First-principles data

| compound | symmetry | measured | theory | formation enthalpy [eV per atom] |
|---|---|---|---|---|
| Rb4In2S5 | P-1 | - | r2SCAN+rVV10 | -1.2 |
| In2TeSe | R3m | - | r2SCAN | -0.6 |
| MgTi3N4 | Cmmm | - | r2SCAN | -1.8 |
| ScVO4 | Cmcm | - | HSE06 | -3.0 |
| BLiPt3 | P-62m, No. 189 | - | PBEsol | -0.5 |
| BNiTa4 | P4/nbm, No. 125 | - | r2SCAN | -0.3 |
| Dy2FeSbO7 | Imma | - | r2SCAN+U | -2.8 |
| Ag7Al8Cd16LiS32 | I-42m, No. 121 | - | r2SCANh | -0.9 |
| YBO3 | Pnma | - | r2SCAN | -3.3 |
| B2BaHfO6 | R-3, No. 148 | - | HSE06 | -3.1 |
| Ba2ZnUO6 | Fm-3m | - | r2SCAN | -3.0 |
| FeB-type HfSi | - | formation enthalpy = -0.737 eV/atom (298 K, listed as formation energy) | r2SCAN+rVV10 | -0.9 |
| Li2SnTe4Tl2 | Fmm2, No. 42 | - | r2SCAN+rVV10 | -0.6 |
| GaIr2Y2 | Immm, No. 71 | - | r2SCAN | -0.9 |
| Bi5Ca3Pd6 | Pmmn, No. 59 | - | r2SCAN | -0.6 |
| CrFeO6Te | P42nm, No. 102 | - | r2SCAN+rVV10 | -1.7 |